Calculated properties

According to HSE06 fit to orders, tetragonal Fe8ZnCu3O16 (space group P-4m2) (transition: Curie) has a mean-field Curie temperature by the fit to orders in HSE06 of 175 K, a Curie-Weiss temperature by the fit to orders in HSE06 of 0.0 K, a magnon bandwidth by the fit to orders in HSE06 of 130 meV and a spin-wave stiffness by the fit to orders in HSE06 of 23 meV Å².
At the HSE06 fit to orders level, rhombohedral Mn6TeO12 (space group R-3) (transition: Curie) shows a mean-field Curie temperature by the fit to orders in HSE06 of 173 K, a Curie-Weiss temperature by the fit to orders in HSE06 of 173 K, a magnon bandwidth by the fit to orders in HSE06 of 44 meV and a spin-wave stiffness by the fit to orders in HSE06 of 16 meV Å².
According to HSE06 fit to orders, rhombohedral VAlFe2O6 (space group R3) (transition: Curie) has a mean-field Curie temperature by the fit to orders in HSE06 of 476 K, a Curie-Weiss temperature by the fit to orders in HSE06 of -210 K, a magnon bandwidth by the fit to orders in HSE06 of 156 meV and a spin-wave stiffness by the fit to orders in HSE06 of 137 meV Å².
According to HSE06 fit to orders, cubic MnNiAc2O6 (space group Fm-3m) (transition: Curie) has a mean-field Curie temperature by the fit to orders in HSE06 of 520 K, a Curie-Weiss temperature by the fit to orders in HSE06 of 482 K, a magnon bandwidth by the fit to orders in HSE06 of 255 meV and a spin-wave stiffness by the fit to orders in HSE06 of 183 meV Å².